First-principles data

DFT-PBEsol predicts that Pr₂CuGa₃ (space group P3m1, no. 156) has an E_form of -0.57 eV per atom.

DFT-r2SCAN gives the (10-10) surface of Lu4AlN3 (space group P63/mmc) a surface energy σ of 1.42 J m⁻².

revTPSS gives SrMgAg5 (space group I-4m2) a ρ of 7.68 g/cm³ and a density of states at the Fermi energy of 0.36 per eV per atom.

r2SCAN+rVV10 predicts that Y10Sn3Sb3 (space group P-62m) has an average volume per atom of 27.8 Å3/atom.

the study of adsorption in HSE06+D4 (starting from r2SCAN's structures) gives a TaNb(110) slab (space group Pm3̄m, no. 221) a HSE06+D4 adsorption energy of hydrogen of -1.24 eV, an E_ads of CH₃ (HSE06+D4) of -0.52 eV and a HSE06+D4 adsorption energy difference ΔE_H* − ΔE_CH₃* of -0.72 eV.

DFT-r2SCAN predicts that Ca₂Pd₃ (space group Cmce, no. 64) has an E_form of -0.69 eV per atom.

RPBE gives a TiNb₄C₄(312̄) slab (space group C2/m, no. 12) an energy of nitrogen adsorption with the revised Perdew–Burke–Ernzerhof (RPBE) functional of -1.93 eV.

r2SCANh gives Ti₁₅MoS₃₂ (space group R3̄m, no. 166) a calculated VBM–CBM gap of 0.29 eV.

r2SCAN+rVV10 gives a Zr₃N₂(012) slab (space group Fddd, no. 70) a WF of 3.16 eV.

optB86b-vdW predicts that the (010) surface of LaTe3 (space group Cmcm) has a surface energy σ of 0.20 J m⁻².

r2SCAN+U gives Ba₃FeSbO₇ (space group I4mm, no. 107) a relative volume change on filling with lithium of 6.1 %, an average lithium insertion voltage of 0.43 V, an E_hull of the Li-filled phase (that phase excluded from the hull) of 112 meV/atom and an average binding energy of interstitial Li of 0.43 eV.

RPBE predicts that the (0001) surface of Tb2Ag2Zn15 (space group R-3m) (remark: on the TbZn3 side of (0001), C next to Tb, H to Tb and Zn) has a RPBE energy barrier for dissociative chemisorption of CH₄(g) of 1.455 eV and a RPBE energy of the CH₄ dissociation transition state relative to the gas-phase molecule and clean surface of 1.45 eV.